{"formula": "hexagonal gallium(III) nitride", "case": "pair made of a N-site vacancy and Cd on the Ga site", "xc": "DFT-r2SCAN", "minimum energy found with respect to the nearest pair for charge +2 and defect–defect distance 3.23 Å [eV]": 0.75, "minimum energy found with respect to the nearest pair for charge +2 and defect–defect distance 3.73 Å [eV]": 1.08, "minimum energy found with respect to the nearest pair for charge +2 and defect–defect distance 3.74 Å [eV]": 1.14, "minimum energy found with respect to the nearest pair for charge +2 and defect–defect distance 4.54 Å [eV]": 1.05}
{"formula": "m-hafnia", "case": "pair made of Lu on the Hf site and In on the Hf site", "xc": "DFT-r2SCAN", "minimum energy found with respect to the nearest pair for charge -2 and defect–defect distance 4.54 Å [eV]": -0.04}